* YAgS2 [Pnma], (100) surface, ending in S over Ag, from the bulk band edges: r²SCAN CBM depth below vacuum 4.08 eV
* (101)-oriented Mn2CrSbO6 surface [P21/c], top layer O, then O and O, from the bulk band edges: HSE06 CBM depth below vacuum 3.16 eV
* (0001)-oriented BiSb3Te6 surface [R3m], top layer Te, then Bi, from the bulk band edges: HSE06 CBM depth below vacuum 4.42 eV
* (001)-oriented Cs2Mn3Te4 surface [Ibam], top layer a half layer of Cs, then 2 Te, from the bulk band edges: HSE06 CBM depth below vacuum 0.08 eV